DFT results

Q: What does LAK on r2SCAN geometries give for SnO2 (P42/mnm) with Mn on 4.17% of the Sn sites (1.1×10²¹ cm⁻³) (periodic array of neutral dopants, at the undoped r2SCAN lattice, no spin-orbit coupling) (remark: not checked against measurements)?
A: The supercell magnetic moment per dopant atom is 3 μ_B, the atom-resolved magnetic moment M(Mn) is 2.93 μ_B and the magnetic moment on the neighbours of Mn is -0.04 μ_B.

Q: What does HSE06 give for substitutional Cr on the Mo site with an adjacent H adatom in freestanding single-layer 2H-MoTe$_{2}$ (remark: the defect holds the carrier little better than the perfect sheet does; the same atoms are lower as another defect; a charge is only barely stable; such values missed their lab check)?
A: The (−2/−1) thermodynamic transition level above the valence band edge is 1.54 eV, the (−2/−1) thermodynamic transition level below the conduction band edge is 0.03 eV and the (-1/-2) charge transition level relative to the vacuum level is -3.67 eV.

Q: What does RPBE give for an ordered alloy with B substituting for 1 of 2 Al atoms in AlN in P6$_{3}$mc, hexagonal (wurtzite structure, neutral AlBN2 cell of symmetry Cm, B fills whole (0001) planes, in shear on (10-10) along [-12-10], other stresses relaxed) (remark: not checked against measurements; the cell distorts with no load, and only one orientation of that was followed; B has broken a bond, so the cell is no longer wurtzite; earlier instabilities weren't tested)?
A: The theoretical shear strength at the first true-stress peak is 6.73 GPa, the engineering shear strain γ at the ideal shear strength is 15 % and the relative change in theoretical shear strength compared with the undoped material is -62.6 %.

Task: estimate the r2SCAN molecular dynamics result for the recoil ejection of H from the surface of amorphous Si$_{2}$N$_{2}$O with 1.7 NH$_{2}$, 3.4 OH and 3.4 NH per nm² (kick along the outward normal to the H atom, which has 1 H-N bond to the surface and is outermost, 1.18 nm² cell at 0 K, one trajectory after a recoil of 5.65 eV) (remark: a learned potential made the glass).
Answer: perpendicular kinetic energy E$_{⊥}$ of H at 1.74 fs 3.76 eV, perpendicular kinetic energy E$_{⊥}$ of H at 4.13 fs 1.24 eV, perpendicular kinetic energy E$_{⊥}$ of H at 8.95 fs 0.27 eV, perpendicular kinetic energy E$_{⊥}$ of H at 16.71 fs 0.22 eV, perpendicular kinetic energy E$_{⊥}$ of H at 24.72 fs 0.23 eV and perpendicular kinetic energy E$_{⊥}$ of H at 31.74 fs 0.22 eV

Task: estimate the DD-PBE0 on HSE06 geometries result for a Sc-for-Y substitution (ScY) in cubic Y$_{2}$O$_{3}$ (charge +1, spin 1/2, on the Y site with 6 O at a mean 2.28 Å, about C1 symmetry, nucleus: Sc with 6 O at 2.07 to 2.29 Å, part of the defect, 2.29 Å from the atom with the most spin) (remark: not checked against measurements).
Answer: nuclear quadrupole coupling constant of ⁴⁵Sc -23.2 MHz

Task: estimate the PBEsol result for MgF$_{2}$ in P4$_{2}$/mnm, tetragonal (rutile-type structure, in tension along [100], other stresses relaxed) (remark: not checked against measurements).
Answer: engineering tensile strain at peak stress 25 %

Task: estimate the HISS result for the complex formed by substitutional In and the Cr interstitial (In$_{Si}$–Cr$_{i}$) in diamond cubic Si (net spin 4 μB at charge +1 and 5 μB at charge 0) (remark: such values missed their lab check).
Answer: lattice relaxation energy in charge state +1, starting from the relaxed structure of charge state 0 0.10 eV, S (q = +1, from the q = 0 geometry) 5.7, effective harmonic phonon energy of the q = +1 potential energy curve in the +1/0 configuration coordinate diagram 18 meV, lattice relaxation energy in charge state 0, starting from the relaxed structure of charge state +1 0.10 eV, S (q = 0, from the q = +1 geometry) 5.8 and effective harmonic phonon energy of the q = 0 potential energy curve in the +1/0 configuration coordinate diagram 17 meV

Task: estimate the HSE06 result for a Mo-for-Ge substitution (MoGe) in alpha-quartz GeO$_{2}$ in P3$_{1}$21, trigonal.
Answer: configuration-coordinate crossing-point barrier for electron capture by the +2 charge state 0.67 eV and luminescence band maximum for radiative capture of an electron by the defect with charge +2 1.77 eV

Q: What does r2SCAN+rVV10 give for the ligand transfer F* + AlCl(CH3)2 → CH3* + AlFCl(CH3), which hands CH3 to the added Ga atom (originally bonded to 6 F) on GaF3(01-12) with one added GaF3 unit (2.01 nm² cell) (remark: this method missed its lab check on barriers; a higher saddle may lie on the way; a lower path may exist; the barrier may be largely the molecule's release from another site)?
A: The reaction barrier with respect to the adsorbed reactant is 1.73 eV, the transition-state energy vs. reactants at infinite separation is -0.61 eV and the reverse barrier height referenced to the adsorbed products is 1.09 eV.

Task: estimate the HISS result for an Al vacancy near the interface of Al2O3 on Al0.25Ga0.75N(0001) (4.1 Å into the Al0.25Ga0.75N from interface 2, the N face, (000-1), of Al0.25Ga0.75N against Al2O3, at a site bonded to 4 N, Fermi level at the VBM of Al0.25Ga0.75N, against fcc Al) (remark: one site in one model; the defect moves or rebonds away from this site; not converged with the cell's size; a hybrid's energy for a metal is a doubtful reference; not checked against measurements).
Answer: E$_{f}$ (q = +4) 5.40 eV

Q: What does r2SCAN with HSE06 band edges give for an Au-for-Al substitution (AuAl) in Al$_{3}$GaP$_{4}$ in P$\bar{4}$3m, cubic (an ordered alloy) (remark: such peaks were too low in GaN)?
A: The luminescence band maximum for radiative capture of an electron by the defect with charge 0 is 1.09 eV.

Q: What does rev-vdW-DF2 give for an ordered monolayer of the carboxylic acid C9H18O2 (R-COOH → RCOO* + ½ H2, R = octyl) on bare WC(0001), ending in W (4.55 molecules per nm², 1 per cell) (remark: not checked against measurements; a carboxylate has bent over, and binds through its carbon too)?
A: The energy change per molecule on reaction of the gas with the uncoated surface (negative if energy is released) is -2.63 eV and the SAM formation energy per area vs the unfunctionalized surface and gas-phase precursor (favorable when negative) is -12.0 eV/nm².

Task: estimate the TASK on r2SCAN+rVV10 geometries result for Cl-doped γ-InSe (space group R3m), 3.12% Cl on the Se sublattice, 5.3×10²⁰ cm⁻³ (bulk layered crystal, periodic array of neutral dopants, site beside 3 In (in its layer's upper half, along z), at the undoped r2SCAN+rVV10 lattice, no spin-orbit coupling) (remark: the same calculation in HSE06 missed its lab check).
Answer: calculated bandgap shift of the undoped host with the same number of added electrons and a uniform compensating background -0.018 eV

Task: estimate the r2SCAN on HSE06 geometries result for Rh on In's site in bixbyite In2O3 in Ia-3 (charge +2, spin 1, on the In site with 6 O at a mean 2.18 Å, about Ci symmetry, nucleus: O with 1 Rh at 1.87 Å and 3 In at 2.28 to 2.45 Å, 1.87 Å from the atom with the most spin, mean of 2 alike).
Answer: e²qQ/h for ¹⁷O -2.81 MHz and atomic spin population (Voronoi partitioning) 0.300 electrons

Q: What does DD-PBE0 on HSE06 geometries give for an Ir-for-Al substitution (IrAl) in sapphire (Al$_{2}$O$_{3}$) (charge -2, spin 1, about C3 symmetry, nucleus: Al with 6 O at 1.78 to 2.00 Å, 3.63 Å from the atom with the most spin, mean of 3 alike) (remark: this charge is never the stable one; the isotropic part lacks core polarization)?
A: The ²⁷Al isotropic hyperfine coupling constant is 1.50 MHz and the ²⁷Al anisotropic hyperfine constant b (A∥ = a + 2b) is 0.41 MHz.

Task: estimate the HSE06+D3(BJ)//r2SCAN+rVV10 result for a 6-atom Al cluster on α-cristobalite SiO2(101) with 2.4 OSiMe3 and 2.4 OH per nm² (lowest form found, unreacted with the surface) (remark: the same calculation in r2SCAN+rVV10 missed its lab check; may include a change of the surface itself; an atom lies within the surface; rests on an intact structure that is metastable against reacting with the surface).
Answer: mean adsorption energy per atom relative to free atoms (positive = exothermic) 2.11 eV and energy cost of dividing into two surface-bound clusters with 4 and 2 atoms 2.84 eV